Computed values

diffusion of the W vacancy along the coincidence interface of tetragonal WSi2(110) with Ti-terminated TiN(111) (matched at 4:9 surface cells, rotated by 0.2°, TiN strained by 1.2% and 0.4%) was studied in RPBE (remark: the same calculation in r2SCAN missed its lab check; an idealized interface), where its energy change on moving the defect from bulk WSi2 to the boundary (negative if energetically favourable) equals -1.57 eV.